Calculated properties

## MgCu4Al (space group F-43m), constrained to the MgCu4In lattice
rVV10 results
average DOS within approximately ±0.2 eV of the Fermi level: 0.485 states/eV per atom

## barium disilicide (space group P6/mmm), (11-20)-plane biaxial strain: -2%
DFT (LDA) results
average DOS within approximately ±0.2 eV of the Fermi level: 0.583 states/eV per atom
average Fermi velocity: 5.455 10⁵ m/s

## rock-salt hafnium carbide (space group Fm-3m), (111)-plane biaxial strain: +3%
WC results
average DOS within approximately ±0.2 eV of the Fermi level: 0.151 states/eV per atom
average Fermi velocity: 5.810 10⁵ m/s
strain energy: 35.22 meV/atom
mean in-plane normal stress in the tension-positive convention: 14.63 GPa

## TaMoSe2Te2 (space group P3m1)
r²SCAN+rVV10 results
average DOS within approximately ±0.2 eV of the Fermi level: 0.469 states/eV per atom

## CdRh2Al (space group Fm-3m), constrained to the CdRh2In lattice
DFT-r2SCAN results
average DOS within approximately ±0.2 eV of the Fermi level: 0.363 states/eV per atom
average Fermi velocity: 6.326 10⁵ m/s

## Ga3Al2AsSb4 (space group R3m), -1.6% uniaxial strain along [0001]
SCAN results
average DOS within approximately ±0.2 eV of the Fermi level: 0.041 states/eV per atom

## AgGe (space group Cmcm)
DFT-r2SCAN results
average DOS within approximately ±0.2 eV of the Fermi level: 0.334 states/eV per atom
Drude plasma energy ħω_p averaged over directions: 7.321 eV
directionally averaged resistivity–mean free path product: 10.25 10⁻¹⁶ Ω m²

## MoCo3Si4 (space group R3)
DFT-HSE06 results
average DOS within approximately ±0.2 eV of the Fermi level: 0.255 states/eV per atom
Hill-averaged shear modulus GH: 113.6 GPa
VRH Young's modulus: 289.9 GPa
C11: 367.1 GPa
C12: 124.0 GPa
C13: 140.9 GPa

## Nb3WB4 (space group Cm)
DFT-r2SCAN results
average DOS within approximately ±0.2 eV of the Fermi level: 0.270 states/eV per atom

## TaNbMo2P4 (space group Pmm2)
DFT-HSE06 results
average DOS within approximately ±0.2 eV of the Fermi level: 0.327 states/eV per atom
Hill-averaged shear modulus GH: 146.1 GPa
VRH Young's modulus: 361.1 GPa
Poisson's ratio νH in the Hill approximation: 0.236
vL (polycrystal): 7.157 km s⁻¹
transverse acoustic velocity vT in polycrystalline form: 4.209 km s⁻¹

## NbAl (space group Cmcm)
vdW-DF3-opt2 results
average DOS within approximately ±0.2 eV of the Fermi level: 0.352 states/eV per atom
average Fermi velocity: 4.515 10⁵ m/s

## Ba4PO (space group P2/m)
DFT-PBEsol results
average DOS within approximately ±0.2 eV of the Fermi level: 0.889 states/eV per atom
Drude plasma energy ħω_p averaged over directions: 2.088 eV
directionally averaged resistivity–mean free path product: 33.49 10⁻¹⁶ Ω m²